Simulation summary

| Compound | Symmetry | System | Theory | Mean electronic dielectric constant ε_∞ | Isotropically averaged refractive index n(λ → ∞) |
|---|---|---|---|---|---|
| GaPbIO6 | P312, #149 | -0.5% biaxial strain in the (0001) plane | LDA | 4.531 | 2.129 |